Calculated properties

| Compound | Space group | System | Method | Remark | Result |
|---|---|---|---|---|---|
| thermal ALD of Rh on Rh(211) using Rh(hfac)(CO)2 followed by B2H6 | - | doses: 10 Pa for 2 s then 100 Pa for 10 s, with 5 s purges, hfac: hexafluoroacetylacetonate | a mean-field microkinetic model on rev-vdW-DF2 (worse than guessing on published processes) | this model missed its lab check; every site acts as a step edge in the model; the precursor already loosens a ligand as it lands; the model has no sink for the precursor's carbon, so any that stays limits growth; saturation is unsure, as dense layers rebuild the surface; no growth of Rh, with solid B favoured; that may be false, as this functional puts deposition too far uphill | net Rh growth per cycle at 200 °C 0.00 atoms/nm²; net Rh growth per cycle at 300 °C 0.00 atoms/nm²; net Rh growth per cycle at 400 °C 0.00 atoms/nm² |
| atomic N adsorbed on bare amorphous HfO2 | - | coverage 0.84 per nm² | r2SCAN+rVV10 | not checked against measurements; one small patch, and a learned potential made the glass; a bond of the surface opens | adsorption energy E_ads (negative = exothermic) -2.00 eV; adsorption energy relative to ½ N2 2.79 eV |
| HfO2/SiO2 bilayer on (001) silicon | - | Si atom (bonded to 1 O at 1.62 Å and 3 Si at 2.33 to 2.35 Å; bonded to the added O; 2.8 Å into the Si from the Si/SiO2 interface at the channel's upper face) at interstitial O (charge 0; 3.5 Å into the Si from the Si/SiO2 interface at the channel's upper face) in a stack | PBEsol ΔSCF on HSE06 geometries | atoms' shifts narrowly missed their lab check; one small model of the interface; the frozen core made Si's shifts 12% too large in test molecules | Si 2p CLS vs. the same atom with the defect absent 0.52 eV; Si 2p ΔBE, initial-state part (with defect minus without, same atom) 0.22 eV; final-state relaxation contribution to the Si 2p BE shift vs. the same atom with no defect 0.30 eV |
| association complex formed by SiH2(CH3)2 and BH3 in the gas phase before they exchange ligands to yield SiH3CH3 and BH2CH3 | - | singlet | ωB97X-D3(BJ) | - | boron–carbon distance for the bond that the reaction forms 3.18 Å; Mayer bond order for the boron–carbon bond established in the course of the reaction 0.00 |
| Pca2₁ Hf0.5Zr0.5O2 with an uncompensated oxygen-vacancy concentration of 1.56% of the O sublattice | - | (111) film at 0% biaxial strain, one quasi-random Hf16Zr16O63 cell, uniform polarization reversal through the tetragonal structure | r2SCAN+rVV10 | - | average anion displacement relative to the cations 0.592 Å; Z* of an anion averaged over its travel -1.96 e |
| aqueous Si(SiH3)3–Br + F⁻ reaction (Si–Br scission, cluster model of Si after halogen etching) | - | 6 further explicit waters, etchant at 1 mol/L, associative path | PBE0-D3(BJ)/SMD//B3LYP-D4 | this method missed its lab check | G_rel of the reactant complex (RC) at 25 °C, with the infinitely separated reactants set to zero 31.4 kJ mol⁻¹; Gibbs free energy of the intermediate (adduct) relative to the separated reactants at 25 °C -23.6 kJ mol⁻¹; Gibbs energy ΔG of the post-reactive complex relative to the reactants at infinite separation (25 °C) -40.3 kJ mol⁻¹ |
| single Ca atom on unsupported graphene with a six-carbon hole (one ring) functionalized with F, one per rim atom on all 6 rim atoms | - | where it lands, in a periodic sheet of 72 atoms | r2SCAN+rVV10 | - | work function Φ from the vacuum level on the atom's side 2.84 eV |
| GeH4 + CH3CH(CH3)OH → GeH3OCH(CH3)2 + H2 protolysis transition state in the gas phase | - | singlet path | ωB97X-D3(BJ) | - | magnitude of ν_imag 1357 cm^-1; length of the additional Ge-H bond between the two reactants 2.05 Å; Mayer bond order of the additional Ge–H bond between the two reactants 0.13; Hirshfeld charge of the first reactant fragment -0.06 e |
| W in fcc Cu at the Σ = 11 symmetric tilt boundary, GB plane (332), rotation axis [1-10] | - | substituting for Cu 3.6 Å from the boundary plane, one solute atom per 1.20 nm² | r2SCAN | this method missed its lab check | solute binding energy relative to a substitutional site in bulk Cu, negative if bound -0.11 eV |
| hexagonal gallium mononitride | - | Mn on the Ga site adjacent to Mg on the Ga site (Mn_Ga–Mg_Ga), charge 0, spin 3/2, about Cs symmetry, nucleus: Ga with 4 N at 1.94 to 1.98 Å, 3.18 Å from the atom with the most spin, mean of 2 alike | DD-PBE0 on HSE06 geometries | - | ⁶⁹Ga quadrupole coupling constant 11.7 MHz; atomic spin population (Voronoi partitioning) 0.012 electrons |
| Ge-Ge bond-breaking step in germanium etching by aqueous F⁻ (cluster model Ge(GeH3)(OH)2-GeH3) | - | no further explicit waters, etchant at 1 mol/L, associative path | ωB97M-V/C-PCM//B3LYP-D4 | this method missed its lab check; with so few waters the separated reactants lie too high, so the etchant seems too reactive | Gibbs energy ΔG of the post-reactive complex relative to the reactants at infinite separation (25 °C) -1.1 kJ mol⁻¹ |
| restructured clean m-ZrO2(001) after substituting 2 F for each of 2.8 O atoms per nm² | - | reaction O(surface) + F2(g) → 2 F(surface) + 1/2 O2(g), 1.07 nm² cell | r2SCAN+rVV10 | not checked against measurements | average reaction energy from zero to this coverage -5.99 eV |
| amorphous Al2O3 surface with OH at an areal density of 7.2 nm⁻² | - | Ti atom (bonded to 4 O, and to O of the surface) of intact adsorbed Ti(OiPr)4, coverage 0.45 per nm² | HSE06 ΔSCF on r2SCAN+rVV10 geometries | not checked against measurements; one small patch, and a learned potential made the glass; the surface is metastable, as it has a lower form; a bond of the surface opens; less sure, as electrons probably drifted into a level that the hole pulls down; less sure for a transition metal in a compound | core-level Ti 2p3/2 binding-energy shift (relative to Ti bonded to 4 O in gaseous Ti(OiPr)4) 0.95 eV |
| amorphous indium-gallium oxide (3:1 In:Ga) | - | O atom (neighbours Ga at 1.93 Å (which has 4 O), In at 2.20 Å (5 O), In at 2.37 Å (5 O), In at 2.42 Å (6 O); 3.18 Å from the defect) at an O vacancy (charge 0; the missing O was bonded to 2 In and 2 Ga; nearest metals Ga at 1.7 Å, In at 2.3 Å, Ga at 2.4 Å, In at 2.5 Å and Ga at 3.5 Å) | r2SCAN ΔSCF | not checked against measurements; a learned potential made the glass; the structure isn't a minimum in HSE06; it may ionize in a larger cell | XPS chemical shift ΔE_b of the O 1s level relative to its mean in the defect-free film 0.62 eV |
| S at the coincidence interface of Ru(0001) with two sheets of graphene | - | one solute atom per 0.82 nm², matched at 13:16 surface cells, rotated by 13.9°, graphene strained by -1% and -1% | rev-vdW-DF2 | the same calculation in r2SCAN missed its lab check; an idealized interface, with no sites tried inside the graphene | change in work of separation per solute atom (Rice-Wang model, solute left on the graphene surface, negative for embrittlement) 3.09 eV |
| otherwise H-covered Ge(001)-2×1 | - | band of the antisymmetric B-H stretch of BH2 bonded to two Ge (one mode per cell) at the reacting site after the step B2H6(g) → BH3* + BH3(g) (at the two atoms of one dimer (bare Ge and bare Ge)), 2.6 nm² cell | rev-vdW-DF2 | not checked against measurements; the product may have lower forms | I_IR per cell (E ⊥ surface) 0.0 km/mol |
| elementary step SiH4* → SiH3* + H* on tetragonal MoSi2(112) (Si termination) with CO pre-adsorbed at 9.7 per nm² | - | 1.24 nm² cell | harmonic transition-state theory on rev-vdW-DF2 | this method missed its lab check on clean surfaces' barriers; the layer has a lower arrangement that the search missed; the surface itself rearranges; may include a further rebuilding of the surface | log10 of the probability of reaction per impinging gas molecule at 300 °C, provided the layer does not block it -26.5 |
| orthorhombic diantimony trisulfide | - | Si at an interstitial site (Si_i) | r2SCAN+rVV10 with HSE06 band edges | a lower state may be missing | ε(+4/+2) − E_v 0.83 eV; E_c − ε(+4/+2) 1.00 eV; ε(+2/0) − E_v 1.49 eV; E_c − ε(+2/0) 0.34 eV |
| amorphous mixed oxide of indium, gallium and zinc in the atomic proportions 3:2:1 | - | O atom (bonded to 2 In and 1 Ga; to 2 In and 2 Ga without the defect; 3.73 Å from the defect) at interstitial H (charge -1; as a hydroxyl; nearest metals Ga at 2.3 Å, Ga at 2.5 Å, In at 2.6 Å, In at 3.1 Å and In at 3.2 Å) | LAK on r2SCAN geometries | such values missed their lab check; a learned potential made the glass; metals trap two of the electrons, and in HSE06 such forms are almost never as stable as charge +1; includes a lasting rearrangement of the glass | ¹⁷O quadrupole coupling constant (C_Q) 1.86 MHz |
| aqueous acid attack by H3O⁺ on cluster-modeled SiO2 (Si(OSiH3)F2-OSiH3) with hydrolytic Si-O bond rupture | - | no further explicit waters, etchant at 1 mol/L, associative path | ωB97M-V/SMD//B3LYP-D4 | this method missed its lab check; a structure keeps a stray imaginary mode; with so few waters the separated reactants lie too high, so the etchant seems too reactive | G_rel of the reactant complex (RC) at 25 °C, with the infinitely separated reactants set to zero 31.9 kJ mol⁻¹ |
| Si2Cl6* → SiCl2SiCl3* + Cl* on Ni/Si-terminated NiSi(111) with 1.3 iPr-amd per nm² | - | 1.54 nm² cell, iPr-amd: N,N'-diisopropylacetamidinate | rev-vdW-DF2 | this method missed its lab check on clean surfaces' barriers; the clean surface's cell may differ in width | change in transition-state energy from the clean surface, with both energies relative to the gas 0.01 eV |
| gas-phase dissociation TePhCl⁻ → TePh + Cl⁻ | - | - | ωB97M-V//ωB97X-D3(BJ) | not checked against measurements | D(0 K) 0.64 eV |
| MgO(100) after 5.7 per nm² O-to-2 F replacements on the bare surface | - | recoil ejection of Mg from the surface, kick along the outward normal to the Mg atom, which has 1 Mg-O and 4 Mg-F bonds to the surface and lies 0.16 Å below the highest atom, 1.41 nm² cell at 0 K | r2SCAN molecular dynamics | not checked against measurements; from the kinematics of one elastic head-on hit from behind, so not a sputtering threshold | lowest helium ion kinetic energy that can impart the threshold recoil 27.1 eV; lowest neon ion kinetic energy that can impart the threshold recoil 13.3 eV; lowest argon ion kinetic energy that can impart the threshold recoil 14.0 eV; lowest krypton ion kinetic energy that can impart the threshold recoil 18.8 eV; lowest xenon ion kinetic energy that can impart the threshold recoil 24.9 eV; minimum incident electron energy to transfer the threshold recoil energy 129 keV |
| atomic H adsorbed on Si-terminated tetragonal WSi2(112) precovered with 4.8 CH per nm² | - | 1.24 nm² cell | rev-vdW-DF2 | this method missed its lab check on clean surfaces; the surface itself rearranges | formation energy referenced to gas-phase H2 -0.71 eV; ΔE_ads relative to the clean surface (positive = weaker adsorption) -0.14 eV |
| Si(SiH3)3-H + HOCl reaction (aqueous Si-H oxidation, cluster model of Si) | - | 3 further explicit waters, etchant at 1 mol/L, one-step oxidation | r2SCAN-D4/SMD//B3LYP-D4 | this method missed its lab check; the change with temperature is unreliable; another saddle is lower in this method; only the oxidant's O transfer was searched, and its Cl transfer may be much faster | log10 of the reaction rate per bond in 1/s from the Eyring equation at 80 °C with 1 M etchant -1.0 |
| V at the coincidence interface of Cu(111) with Ru(0001) | - | one solute atom per 0.72 nm², matched at 13:12 surface cells, rotated by 16.1°, Ru strained by -2.7% and -2.7% | PBEsol | the same calculation in r2SCAN missed its lab check; an idealized interface, with no sites tried inside the Ru; the conductor would break within itself first | Rice-Wang embrittlement energy per solute atom, signed negative for embrittlers and positive for cohesion enhancers, solute ending up on the Cu fracture surface 1.00 eV |
| carborundum | P6_3mc, hexagonal | P on C's site at the C core of the basal 90° Shockley partial, 4H polytype, Burgers vector 1/3⟨1-100⟩, line along ⟨11-20⟩, glide plane (0001), core structure: glide set, with the double-period reconstruction, one defect per 12.3 Å of line | dielectric-dependent r2SCAN hybrid on r2SCAN geometries | the same calculation in r2SCAN missed its lab check in Si | E_b to the dislocation (q = +1, E_b > 0 attractive) 1.81 eV |
| a Ga vacancy near the interface of Al2O3 on As-terminated In0.5Ga0.5As(001) | - | 5.4 Å into the In0.5Ga0.5As from interface 2, the lower As-terminated (001) face of In0.5Ga0.5As against Al2O3, at a site bonded to 4 As | TASK | one site in one model; the defect moves or rebonds away from this site; includes a wider rearrangement of the stack; not converged with the cell's size; the same calculation in HSE06 missed its lab check | E_t − E_v (+1/-1), In0.5Ga0.5As 0.23 eV |
| RuCp2 adsorbed on bare β-Si3N4(0001) | - | coverage 0.67 per nm², intact | r2SCAN+rVV10 | partly dissociated, with a bond stretched by over 18%; the surface is metastable, as it has a lower form | length of the shortest adsorbate-to-surface Ru-N bond 2.18 Å; largest Δr(Ru–C) upon adsorption 1.686 Å |
| AlTa2C | P6_3/mmc, hexagonal | N trapped at a vacancy of Ta, N next to 3 Al and 1 Ta | r2SCAN | - | nearest N–Al separation 1.85 Å; nearest N–Ta separation 2.06 Å; d(N–nearest occupied ideal Al site) 1.78 Å; shortest N–V_Ta distance 2.3 Å |
| the reaction SiH3N(CH3)2* → SiH2N(CH3)2* + H* on Si-terminated TaSi2(10-12) precovered with 7.9 Cl per nm² | - | 1.53 nm² cell | r2SCAN+rVV10//rev-vdW-DF2 | the same calculation in rev-vdW-DF2 missed its lab check on clean surfaces' barriers; the layer has a lower arrangement that the search missed; the surface itself rearranges; the layer rearranges into a higher form than its reference, and a lower one may exist; may include a further rebuilding of the surface; any barrier to entering the layer is left out | E_a,app (from the gas-phase reactant) -0.53 eV |
| gaseous GaMe2(NCO) | - | name: (isocyanato)dimethylgallium | binary-encounter-Bethe (BEB) theory on G0W0 levels//ωB97X-D3(BJ) | not checked against measurements | total ionization cross section at an incident electron energy of 100 eV 13.8 Å²; total ionization cross section at an incident electron energy of 200 eV 11.4 Å²; total ionization cross section at an incident electron energy of 500 eV 7.08 Å²; total ionization cross section at an incident electron energy of 1000 eV 4.43 Å² |